formula, space group, system, method, remark, result
Ba2Ag2SO3, Fmmm, -, HSE, doubtful: the cell and its end members may not have kept one structure, energy of mixing from BaAgO2 and BaAgS2 in the P4/mmm structure 129.8 meV/atom
Y2NiCu, Amm2, on the lattice of La2NiCu, r²SCAN, -, resistivity at 300 K 40.5 μΩ cm
V2SSe2Te, P3m1, -, HSE06+D3(BJ), -, density of states within about 0.2 eV of the Fermi level 0.153 states/eV per atom; spin polarisation near the Fermi level 27.26 %; largest spin moment on one atom 1.663 μB
BaLi4Pt2, "I4/mmm, no. 139", -, SCAN, -, density of states within about 0.2 eV of the Fermi level 0.490 states/eV per atom
rock-salt BeS, -, -, HSE, -, calculated smallest direct gap 5.224 eV
Li2Pb, "Cmcm, no. 63", -, HSE, -, calculated band gap 0.00 eV
Zn3InAlSeS5, R3, -, r²SCAN, -, density 3.949 g/cm³; mean distance to the nearest neighbour 2.328 Å; lattice constant a 6.698 Å; lattice constant c 18.74 Å; mean distance from Se to its 3 nearest neighbours 2.378 Å; mean distance from S to its 3 nearest neighbours 2.368 Å
Ga2LaMn2, "I4/mmm, no. 139", -, GGA-PBEsol, not the ground state, volume 18.2 Å³ per atom
La5NaS8, "I-4, no. 82", -, GGA-PBEsol, -, elastic constant C33 137.7 GPa; elastic constant C44 34.82 GPa; Poisson's ratio (Hill average) 0.275; longitudinal speed of sound in a polycrystal 4.963 km/s; transverse speed of sound in a polycrystal 2.763 km/s; elastic Debye temperature 322.9 K
F3NSr3, "P21/m, no. 11", with the lattice vectors of Ba3NF3, HSE, -, calculated band gap 2.39 eV
Cd2Mg2S3Se, "P1, no. 1", -, optPBE-vdW, -, hole mass (harmonic mean over directions) 0.647 m_e; energy of mixing from MgCdSe2 and MgCdS2 in the Pc structure 12.88 meV/atom
NbIrTiAl, F-43m, -, HISS, not the ground state, density of states within about 0.2 eV of the Fermi level 0.032 states/eV per atom; spin polarisation near the Fermi level 96.99 %; shear modulus (Hill average) 114.5 GPa; Young's modulus (Hill average) 289.9 GPa; elastic constant C11 332.4 GPa; elastic constant C12 142.9 GPa